Calculated properties

amorphous Si78B22 oxynitride with 36% N was studied in r2SCAN with HSE06's shift (remark: a learned potential made the glass), where its theoretical optical gap E$_{opt}$ from Tauc extrapolation equals 5.43 eV and its refractive index n at λ = 633 nm equals 1.661.
Within r2SCAN+rVV10, amorphous Hf69Al21Y10 oxide (remark: a learned potential made the glass) is found to have a mass per unit volume of 7.979 g cm⁻³, a modulus of elasticity of 144 GPa, a ⟨CN_cation⟩ of 6.00, an average bond distance of 2.080 Å and an E$_{form}$ of -3.65 eV per atom.